LDA on r2SCAN+rVV10 geometries predicts that a freestanding (001)-oriented film of TiO2 in the α-PbO2 structure (Pbcn, 10 cation layers thick) (pristine surface, indexed using lattice parameters 4.5, 5.5 and 4.9 Å) (remark: not checked against measurements; these methods wrongly put other TiO2 phases below rutile) has a ΔE vs. bulk rutile (P42/mnm) of 196.7 meV per cation and a total energy of the uncleaved crystal relative to that of bulk rutile (space group P42/mnm) of -28.2 meV per cation.